* NaCl-type gadolinium bismuthide, (001) surface, 12.6 Å slab: DFT (PBEsol) (remark: doubtful) work function 4.0 eV
* monoclinic Cu₈Ru₃ (space group No. 12), substitutional silver impurity at the ruthenium site (AgRu) (next to 11 Cu and 1 Ru), site fraction 1/9: HSE06 hybrid DFT density of states within about 0.4 eV of the Fermi level 0.566 states/eV per atom
* cubic NiIrSi (space group No. 216), (110) surface, 3.8 Å slab: r2SCAN+rVV10 density of states within about 0.2 eV of the Fermi level 1.152 states/eV per atom
* monoclinic Cr₅KS₈ (space group No. 12), neutral potassium self-interstitial (Kᵢ), vs. pure elements, 28 atoms/cell: DFT-LDA (remark: not the ground state; doubtful: it includes the strain energy of another functional's geometry) formation energy -0.6 eV
* tetragonal Sn₃Yb₅ (space group No. 140), neutral tin vacancy (VSn) (10-fold site), 32-atom cell, Sn-rich growth conditions: r2SCAN+D3(BJ) (remark: doubtful: it includes the strain energy of another functional's geometry) formation energy 3.3 eV
* tetragonal Cu₃AgSr₂P₄ (space group No. 115), neutral silver self-interstitial (Agᵢ), vs. pure elements, 30 atoms/cell: MACE-MPA-0 (machine-learned potential) formation energy 1.7 eV
* TaPt2Pd (space group Pmmn): HSE06 hybrid DFT (remark: doubtful: it includes the strain energy of another functional's geometry) formation energy -0.8 eV per atom
* monoclinic SnCd₃K₂P₄ (space group No. 8), (010) surface, 8.6 Å slab: optB88-vdW (remark: doubtful: it includes the strain energy of another functional's geometry) surface energy 0.6 J/m²